First-principles data

crystal	symmetry	system	theory	remark	result
hafnium oxide (HfO2)	Pca2_1, No. 29	aluminum substituting for hafnium paired with fluorine substituting for oxygen, charge +1, spin 1/2, on the O site with 3 Hf at a mean 2.10 Å, about C1 symmetry, nucleus: Hf with 7 O at 2.08 to 2.24 Å, 3.6 Å from the atom with the most spin	r2SCAN on HSE06 geometries	a lower, rearranged state exists; the electron may be partly the host's own	net spin on the atom (in its Voronoi cell) -0.002 electrons
wurtzite GaN	-	calcium substituting for gallium paired with scandium substituting for gallium, charge 0, spin 1/2, about C1 symmetry, nucleus: Sc with 4 N at 2.01 to 2.08 Å, part of the defect, 4.9 Å from the atom with the most spin	HSE06 hybrid DFT	not checked against measurements	quadrupole coupling eQVzz/h of ⁴⁵Sc 8.92 MHz; field-gradient asymmetry η 0.78
HfO2/nitrided SiO2 bilayer on a (001)-oriented silicon substrate	-	O atom (bonded to 2 Si at 1.64 to 1.65 Å with an angle of 142°; 2.0 Å from the defect's centre; at the Si/SiO2 interface at the channel's upper face) at a Si dangling bond (backed by two Si and one O) with added F (charge 0; 0.2 Å into the amorphous SiO2 from the Si/SiO2 interface at the channel's upper face) in a stack	HSE06 ΔSCF	atoms' shifts narrowly missed their lab check; one small model of the interface	core-level O 1s binding-energy shift (relative to the mean line inside the amorphous SiO2 on the channel's upper face without the defect) -0.68 eV
Zn2SnO4 (P4122):Sb_Zn 12.5%, 3.1×10²¹ cm⁻³	-	periodic array of neutral dopants, site beside 4 O, at the undoped r2SCAN lattice, site symmetry 2, no spin-orbit coupling	HSE06 on r2SCAN geometries	not checked against measurements; its carriers are neither clearly free nor bound	band velocity relative to the undoped band's (corrected for the array's band folding, conduction band, at the level that one electron per dopant would reach) 0.80; spectral weight kept by the unfolded band (conduction band, at the level that one electron per dopant would reach) 67 %; share of the band on Sb (conduction band, at the level that one electron per dopant would reach) 11 %; share of the band on the replaced atom before doping (conduction band, at the level that one electron per dopant would reach) 3.3 %
Ge(111) bearing one H per top Ge atom, following adsorption of 0.8 HCl per nm²	-	1.25 nm² cell	r2SCAN+rVV10	a rebuilt layer, which a real surface needn't reach	number of broken back bonds in the cell 1
wurtzite AlN	P6_3mc, No. 186	hafnium substituting for aluminum paired with oxygen substituting for nitrogen, charge -1, spin 1/2, about Cs symmetry, nucleus: Hf with 1 O at 2.08 Å and 4 N at 2.09 to 2.84 Å, part of the defect and with the most spin	HSE06 hybrid DFT	hardly checked against measurements for such a metal; the orbital term is left out, and may be large; the isotropic part lacks core polarization	isotropic ¹⁷⁷Hf hyperfine coupling a 11.0 MHz; axial ¹⁷⁷Hf hyperfine coupling b (A∥ = a + 2b) -11.8 MHz
4H-SiC	P63mc	As on Si's site next to Sc on Si's site, 4H polytype, charge +1, spin 1/2, on the hexagonal site of Si and the quasi-cubic site of Si, about Cs symmetry, nucleus: Sc with 5 C at 2.09 to 2.89 Å, part of the defect, 2.16 Å from the atom with the most spin	r2SCAN on HSE06 geometries	not checked against measurements	quadrupole coupling eQVzz/h of ⁴⁵Sc 15.3 MHz
ZnSe (F-43m) with I on 3.12% of the Se sites (6.9×10²⁰ cm⁻³)	-	periodic array of neutral dopants, at the undoped r2SCAN lattice, no spin-orbit coupling	r2SCAN meta-GGA	not checked against measurements	number of free electrons per dopant 1
layered hexagonal (held flat) ZnO with Y on 4.17% of the cation sites and compensating vacancies on 2.08% of the cation sites	-	stress-free, one quasi-random Zn45Y2O48 cell	DFT-LDA	not checked against measurements	energy relative to the wurtzite phase 124.9 meV per formula unit
zinc-blende SiGe	F-43m	P on Ge's site next to P on Si's site, an ordered alloy, charge +1, spin 1/2, about C3v symmetry, nucleus: Ge with 4 Si at 2.40 Å, 5.98 Å from the atom with the most spin, mean of 3 alike	HSE06 hybrid DFT	the isotropic part lacks core polarization	principal ⁷³Ge hyperfine value (smallest in size) -7.38 MHz; principal ⁷³Ge hyperfine value (middle in size) -7.54 MHz; principal ⁷³Ge hyperfine value (largest in size) -8.98 MHz
reaction Ru(tmm)(CO)3* + O* → Ru(tmm)(CO)2* + CO2* on Ru(10-15) precovered with 8.9 O per nm²	-	1.69 nm² cell, tmm: trimethylenemethane	harmonic transition-state theory on optB88-vdW//rev-vdW-DF2	the same calculation in rev-vdW-DF2 missed its lab check on clean surfaces' barriers; the layer rearranges into a higher form than its reference, and a lower one may exist; an adsorbed state may be short-lived; the layer rearranges into a lower form than its reference; the layer has a lower arrangement that the search missed; the barrier may be far too high, as the path may not begin at the reactant's lowest pose; the search may have missed a lower arrangement of the layer; the barrier may be too low, as DFT didn't follow the whole path; DFT didn't follow the whole path; may be too fast, as any rise to the separated fragments isn't counted	log10 of the forward rate constant in s⁻¹ (200 °C, per site at unit coverages) -4.1; log10 of the forward rate constant in s⁻¹ (300 °C, per site at unit coverages) -1.1; log10 of the forward rate constant in s⁻¹ (400 °C, per site at unit coverages) 1.0
(0001) face of β-Si3N4 with 6.0 × 10¹⁴ NH2/cm² and 6.0 × 10¹⁴ NH/cm²	-	one impact of a neutral 50 eV Ar atom, incident along the normal, on a line that passes 1.55 Å from H 0.1 Å above the top and 0.40 Å from H 0.8 Å below the top, slab at 0 K, depths below the host's highest atom, negative above it	r2SCAN molecular dynamics	one trajectory, not a mean	kinetic energy of the projectile (at 23.1 fs) 20.80 eV; kinetic energy of the projectile (at 30.2 fs) 11.09 eV; kinetic energy of the projectile (at 65.7 fs) 0.89 eV; kinetic energy of the projectile (at 105.5 fs) 3.50 eV; kinetic energy of the projectile (at 146.9 fs) 4.88 eV; kinetic energy of the projectile (at 171.7 fs) 5.13 eV
silicon diffusion along the Σ=13 (510)[001] symmetric tilt boundary of body-centred cubic Mo	-	-	r2SCAN meta-GGA	this method missed its lab check	migration barrier of the pair of substitutional Si and a vacancy on Mo sites (along [001]) 1.97 eV; migration barrier of the pair of substitutional Si and a vacancy on Mo sites (along [1-50]) 3.67 eV; migration barrier of the Si interstitial or interstitialcy (along [001]) 2.57 eV
an adlayer of acac on Al-terminated NiAl(100)	-	1.49 nm² cell, acac: acetylacetonate	RPBE//rev-vdW-DF2	not checked against measurements; a forced packing, past saturation	mean formation energy per adsorbate (4.0 per nm², against CH4(g), H2O(g) and H2(g)) 5.41 eV
amorphous oxide with a metal composition of In:Ga:Zn = 1:1:4	-	Zn atom (neighbours O at 1.88, 2.08 and 2.11 Å; H at 1.63 Å; nearest metal Ga at 2.66 Å; 1.35 Å from the defect) at an O vacancy holding one H (charge -1; as H on metal; the missing O was bonded to 2 Ga and 2 Zn; nearest metals Zn at 1.3 Å, Ga at 1.9 Å, Ga at 2.4 Å, Zn at 2.5 Å and Zn at 2.9 Å)	LAK ΔSCF on r2SCAN geometries	not checked against measurements; a learned potential made the glass; metals trap two of the electrons, and in HSE06 such forms are almost never as stable as charge +1; without the cell's charged background, about 0.2 eV higher per unit of positive charge	core-level Zn 2p binding-energy shift (relative to its element's mean in the defect-free film) 0.48 eV
rutile SnO2	P4_2/mnm, No. 136	zinc substituting for tin paired with a vacant oxygen site, charge +1, spin 1/2, about Cs symmetry, nucleus: Sn with 6 O at 2.01 to 2.08 Å, 4.72 Å from the atom with the most spin	PBEsol on HSE06 geometries	-	net spin on the atom (in its Voronoi cell) -0.001 electrons
amorphous In-Zn oxide (In:Zn = 5:1)	-	O atom (bonded to 3 In at 2.04 to 2.12 Å), defect-free, quenched sample 5	r2SCAN meta-GGA	such values missed their lab check; a learned potential made the glass; the sign means little, as η is near 1	quadrupole coupling C_Q of ¹⁷O -4.67 MHz; field-gradient asymmetry η 0.94
HfZrO4	Pc	C on O's site next to F on O's site, polar orthorhombic phase, Hf and Zr in alternate (001) planes, charge -2, spin 1/2, on the O site with 1 Hf and 2 Zr at a mean 2.11 Å and the O site with 2 Hf and 2 Zr at a mean 2.19 Å, about C1 symmetry, nucleus: Zr with 7 O at 2.08 to 2.22 Å, 3.31 Å from the atom with the most spin	DD-PBE0 on HSE06 geometries	hardly checked against measurements for such a metal; the orbital term is left out, and may be large; the isotropic part lacks core polarization	axial ⁹¹Zr hyperfine coupling b (A∥ = a + 2b) -4.29 MHz
dissociation of SiI2* into SiI* and I* on Si-terminated hexagonal MoSi2(10-11)	-	-	harmonic transition-state theory on RPBE//rev-vdW-DF2	-	log10 of the reaction probability per collision from the gas (300 °C) 0.0
Ce(C3H6NO3)(H2O)6²⁺ (aq)	-	capped square antiprismatic, doublet, ligand bound by 1 alcohol OH, 1 amine N and 1 carboxyl O, protonated at coordinated alcohol O; ligand, in any protonation state: L-serinate	ωB97M-V/SMD//B3LYP-D4 with no outer waters	-	HOMO energy -8.948 eV; LUMO energy (may be a diffuse state) 0.247 eV; continuum solvation energy -1027.5 kJ/mol; dipole moment (about the center of mass) 25.76 D
HF2⁻/NH4⁺ etching of the Ge-H bond of the Ge(SiH3)3-H cluster (model for SiGe) in water	-	3 further explicit waters, etchant at 1 mol/L, its parts already together, direct path with no adduct	PBE0-D3(BJ)/SMD//B3LYP-D4	this method missed its lab check; ωB97M-V's barriers for Ge and SiGe are far above those from measured etch rates	Gibbs energy barrier at 25 °C (largest rise from the reactants or any minimum reached first) 136.7 kJ/mol; log10 of the Eyring rate per bond in s⁻¹ (25 °C, 1 mol/L of preassociated etchant) -11.2
oxygen interstitial close to the amorphous La2O3/amorphous SiO2 interface	-	2.7 Å into the amorphous La2O3 from interface 1, bonded to 2 La + 1 O at charge 0, bonded to 3 La + 1 Si at charge -2	r2SCAN meta-GGA	one site in one model; shallow levels aren't counted; includes a wider rearrangement of the stack; the defect moves or rebonds away from this site	stable charge with the Fermi level at the VBM of amorphous La2O3 0.00 e; stable charge with the Fermi level at the CBM of amorphous La2O3 -2 e
near-interface Ga dangling bond with three N back-bonds at Si3N4 on both polar faces of GaN	-	0.6 Å into the GaN from interface 1, the Ga face, (0001), of GaN against Si3N4, total charge 0, reaction: Ga• + H2 → Ga-H + H	r2SCAN+rVV10	one path at one site in one model; an end point may not be fully relaxed; not checked against measurements	reaction energy from separated reactants to separated products 1.09 eV
transition state of the gas-phase reaction Hf(CH3O)(MeCp)2(CH3) + cyclo[OSiH2OSiH2OSiH2] → Hf(OSiH2OSiH2OSiH2(cyclo[C(CH3)CHCHCHCH]))(CH3O)(MeCp)(CH3)	-	singlet path; second reactant: a molecular model of a siloxane ring of three Si; surface modeled: silica	ωB97X-D3(BJ)	-	magnitude of the imaginary frequency 133 cm-1; C-Si distance (additional bond between the two reactants) 2.54 Å; C-Si Mayer bond order (additional bond between the two reactants) 0.19; total Hirshfeld charge on the first reactant's atoms 0.28 e
Rh	Fm-3m, No. 225	interstitial O paired with Mn substituting for Rh, 108-site supercell	PBEsol on rescaled r2SCAN geometries	not checked against measurements; only an order of magnitude, with no vibrational entropy	log10 of the equilibrium pairing constant (the pairs' concentration over the product of the lone atoms', all per host atom, in dilute solution at 100 °C) 11.5; log10 of the equilibrium pairing constant (the pairs' concentration over the product of the lone atoms', all per host atom, in dilute solution at 400 °C) 6.7
In-Zn-O in the amorphous phase (In:Zn at. ratio 1:5)	-	Zn atom (bonded to 4 O; 3.77 Å from the defect) at an O vacancy (charge +2; the missing O was bonded to 1 In and 3 Zn; nearest metals Zn at 1.7 Å, Zn at 1.9 Å, Zn at 2.5 Å, In at 2.7 Å and Zn at 3.3 Å)	r2SCAN meta-GGA	not checked against measurements; a learned potential made the glass; includes a lasting rearrangement of the glass; without the cell's charged background, about 0.2 eV higher per unit of positive charge; with the core hole its sign may differ	initial-state Zn 1s binding-energy shift (relative to its element's mean in the defect-free film) 0.33 eV; initial-state Zn 1s binding-energy shift (relative to the same atom without the defect) 0.20 eV
a-In-Al-Zn-O (In:Al:Zn = 3:1:2) containing an H_i defect	-	154-atom sample no. 1, Fermi level at the conduction band minimum, against ½H2	HISS	a learned potential made the glass; the activation energy is too high, to judge by measurements on In-Ga-Zn oxides	lowest formation energy plus long-range migration barrier (charge +1) 0.68 eV
m-ZrO2	-	gold substituting for zirconium, charge -2, spin 1/2, about C1 symmetry, nucleus: Zr with 7 O at 2.00 to 2.28 Å, 3.67 Å from the atom with the most spin	DD-PBE0 on HSE06 geometries	-	net spin on the atom (in its Voronoi cell) 0.007 electrons
ZnO (P63mc) with Ca on 1.39% of the Zn sites (5.9×10²⁰ cm⁻³)	-	periodic array of neutral dopants, at the undoped r2SCAN lattice, no spin-orbit coupling	LAK on r2SCAN geometries	not checked against measurements	shift of the valence band edge on doping (aligned at the host's cores) -0.003 eV; spectral weight kept by the valence band edge 98 %; share of the valence band edge on Ca 0.1 %; shift of the conduction band edge on doping (aligned at the host's cores) 0.041 eV; spectral weight kept by the conduction band edge 98 %; share of the conduction band edge on Ca 0.3 %
Pca21 HfO2(001) capacitor with LaO-terminated LaNiO3(001) electrodes under short-circuit boundary conditions	-	8 cation planes thick, cubic perovskite LaNiO3 strained to fit the film, abrupt single-domain model, polarization counted from cubic fluorite	LDA on r2SCAN+rVV10 geometries	not checked against measurements; the electrode is strained by up to 6.6%; an electrode reconstructed	out-of-plane electric field in the film (negative if it opposes the polarization) -1.9 MV/cm
reaction TaH(NH2)Cp2* → TaHCp2* + NH2* on N-terminated ε-TaN(10-11)	-	-	RPBE//rev-vdW-DF2	an adsorbate's ring lies on the surface, and has nearly left its metal	activation barrier from the adsorbed reactant 0.51 eV
Ge on Hf's site near the interface of monoclinic HfO2(001) on amorphous SiO2	-	0.5 Å into the monoclinic HfO2 from interface 2, at a site bonded to 7 O	HSE06 hybrid DFT	one site in one model	net spin moment (charge state -1) 1 μB; length of the Ge atom's shortest bond, to O (charge state -1) 1.774 Å; intrinsic atomic orbital (IAO) charge of the Ge atom (charge state -1) 1.21 e; largest Hirshfeld spin of one atom, on Ge (charge state -1) 0.46 μB